Calculated properties

formula & case & method & remark & result \\
\hline
alpha-Al$_{2}$O$_{3}$ & C$_\text{O}$–Va$_\text{O}$ center, +1 charge state, S = 1/2, symmetry close to C1 & hybrid DFT (HSE06) & - & net spin magnetization summed over all Al sites 0.09 electrons; net spin magnetization summed over all C sites 0.75 electrons; net spin magnetization summed over all O sites 0.16 electrons \\
amorphous multicomponent oxide with In, Ga and Zn cations in a mole ratio of 2:2:1 & O atom (bonded to 1 In, 2 Ga and 1 Zn; 3.13 Å from the defect) at interstitial H (charge -1; as H on metal; nearest metals In at 1.9 Å, In at 2.0 Å, Zn at 2.5 Å, Ga at 2.7 Å and Zn at 3.1 Å) & HSE06 on r2SCAN geometries & such values missed their lab check; a learned potential made the glass; usually not the lowest form at this charge; includes a lasting rearrangement of the glass & ¹⁷O C_Q -2.44 MHz \\
C dangling bond with three Si neighbors and an added H atom near the 4H-SiC(0001)/Al$_{2}$O$_{3}$ interface & at a depth of 1.1 Å in 4H-SiC, measured from interface 2 between its C face (000$\bar{1}$) and Al$_{2}$O$_{3}$ & HISS & one site in one model; a lower structure may be missing; the same calculation in HSE06 missed its lab check & energy of the passivation reaction with atoms taken from or returned to H$_{2}$ molecules, for a Fermi level in the middle of the 4H-SiC band gap (negative when exothermic) -1.86 eV \\
hydroxylated bixbyite In$_{2}$O$_{3}$(111) slab with 3.4 OH_br per nm² plus 2.3 adsorbed HCl per nm² & 1.78 nm² supercell & RPBE//r2SCAN+rVV10 & a rebuilt layer, which a real surface needn't reach & vacuum level offset between the modified and unmodified surfaces (modified minus unmodified), referenced to the bulk-like region of the slab 1.04 eV \\